Within optB88-vdW//rev-vdW-DF2, the reaction N2H4* → NH2NH* + H* on Ru(0001) precovered with 2.0 CH2CHCHCH2 per nm² (1.02 nm² cell) (remark: the same calculation in rev-vdW-DF2 missed its lab check on clean surfaces' barriers; any barrier to entering the layer is left out) is found to have an energy of the transition state relative to the gas-phase reactant of -0.40 eV.
Within RPBE//rev-vdW-DF2, the fragmentation of surface-bound Zn(C2H5)2 into surface-bound Zn(C2H5) and C2H5 on the (111) face of rhodium initially covered by 5.0 C2H5/nm² (supercell area of 1.01 nm²) (remark: the saddle has no imaginary mode on a rigid slab; getting through the layer probably has a higher barrier; the saddle is mainly another motion than the bond's breaking) is found to have an energy of the transition state relative to the gas-phase reactant of 1.68 eV.
HCHO(ad) → HCO(ad) + H(ad) on Cp/Ir(111) (Cp precoverage 1.9 × 10¹⁴ cm⁻²) (supercell area of 1.61 nm²) was studied in r2SCAN+rVV10//rev-vdW-DF2 (remark: the same calculation in rev-vdW-DF2 missed its lab check on clean surfaces' barriers; the layer has a lower arrangement that the search missed; any barrier to entering the layer is left out; the saddle is mainly another motion than the bond's breaking), where its energy of the transition state relative to the gas-phase reactant equals -1.12 eV.
Within r2SCAN+rVV10//rev-vdW-DF2, the reaction HCHO* → CH2* + O* on Mo(110) precovered with 1.7 PhEt per nm² (1.75 nm² cell, PhEt: ethylbenzene) (remark: the same calculation in rev-vdW-DF2 missed its lab check on clean surfaces' barriers; the search may have missed a lower arrangement of the layer; any barrier to entering the layer is left out) is found to have an energy of the transition state relative to the gas-phase reactant of -2.19 eV.
Within RPBE//rev-vdW-DF2, the reaction Ru(C6H6)(chd)* → Ru(cyclo[CCHCHCHCHCH])(chd)* + H* on Al/Ru-terminated RuAl(110) (chd: 1,3-cyclohexadiene) is found to have an energy of the transition state relative to the gas-phase reactant of 0.82 eV.
the reaction Al(hfac)I2* → AlI2* + hfac* on Al/Cu-terminated θ-CuAl2(101) (hfac: hexafluoroacetylacetonate) was studied in RPBE//rev-vdW-DF2 (remark: DFT didn't follow the whole path), where its energy of the transition state relative to the gas-phase reactant equals 0.70 eV.
Within rev-vdW-DF2, the reaction NbBr5* → NbBr4* + Br* on Si-terminated NbSi2(10-12) precovered with 13.7 Si per nm² (1.53 nm² cell) (remark: this method missed its lab check on clean surfaces' barriers; the layer has a lower arrangement that the search missed; the barrier may be too high, as the path starts above the reactants' lowest state; the surface itself rearranges) is found to have an energy of the transition state relative to the gas-phase reactant of -1.33 eV.
Within optB88-vdW//rev-vdW-DF2, the reaction SiH2I2* → SiHI2* + H* on Si-terminated TaSi2(10-12) precovered with 17.7 Ta per nm² (1.53 nm² cell) (remark: the same calculation in rev-vdW-DF2 missed its lab check on clean surfaces' barriers; the layer has a lower arrangement that the search missed; the surface itself rearranges; only an estimate, as no saddle converged; a reactant or product has no intact minimum) is found to have an energy of the transition state relative to the gas-phase reactant of -0.80 eV.
the reaction Ni(iPr-amd)2* → Ni(iPr-amd)* + iPr-amd* on Al/Ni-terminated NiAl(110) precovered with 12.2 Al per nm² (1.64 nm² cell, iPr-amd: N,N'-diisopropylacetamidinate) was studied in RPBE//rev-vdW-DF2 (remark: the saddle has no imaginary mode on a rigid slab; the surface itself rearranges), where its energy of the transition state relative to the gas-phase reactant equals -0.39 eV.
the reaction SiH3N(CH3)2* → SiH2N(CH3)2* + H* on Si-terminated tetragonal WSi2(112) precovered with 14.5 F per nm² (1.24 nm² cell) was studied in RPBE//rev-vdW-DF2 (remark: the layer has a lower arrangement that the search missed; the surface itself rearranges; the layer rearranges into a higher form than its reference, and a lower one may exist; may include a further rebuilding of the surface; any barrier to entering the layer is left out), where its energy of the transition state relative to the gas-phase reactant equals 2.16 eV.
Within RPBE//rev-vdW-DF2, the reaction Al(CH3)3* → Al(CH3)2* + CH3* on Al-terminated γ-TiAl(110) precovered with 6.6 I per nm² (supercell area of 1.37 nm²) (remark: the saddle has no imaginary mode on a rigid slab; the surface itself rearranges; the layer rearranges into a higher form than its reference, and a lower one may exist; may include a further rebuilding of the surface; getting through the layer probably has a higher barrier) is found to have an energy of the transition state relative to the gas-phase reactant of 3.20 eV.
Within r2SCAN+rVV10//rev-vdW-DF2, the reaction Ti(N(CH3)2)2Cl2* → Ti(N(CH3)2)2Cl* + Cl* on Si-terminated C54-TiSi2(111) precovered with 5.1 I per nm² (supercell area of 1.36 nm²) (remark: the same calculation in rev-vdW-DF2 missed its lab check on clean surfaces' barriers; the barrier may be too high, as the path starts above the reactants' lowest state; the layer rearranges into a higher form than its reference, and a lower one may exist; any barrier to entering the layer is left out) is found to have an energy of the transition state relative to the gas-phase reactant of -0.29 eV.